[SeO₃(OH)]⁻(aq), four-coordinate tetrahedral, total spin 0; B3LYP-D4/C-PCM with no outer waters; Se–O_oxo distance 1.637 Å; Se–OH distance 1.790 Å